First-principles data

When monoclinic Nb5V2 [C2/m] is calculated with GGA-PBEsol, the bulk modulus is 182 GPa.